Zn4S3Se (space group Amm2) by DFT (LDA) (remark: doubtful: the gap is so narrow that the bands may be crossed or inverted) => computed minimum direct energy gap 0.289 eV
CaGeBr6 (space group Fm-3m) by HSE12 => computed minimum direct energy gap 1.332 eV
tetragonal AuInS2 (space group I-42d), lattice parameters set to AgInS2 values by DFT-HSE06 => computed minimum direct energy gap 0.282 eV
tetragonal AgAlGa4Se8 (space group P-42m) by DFT-r2SCAN => computed minimum direct energy gap 1.158 eV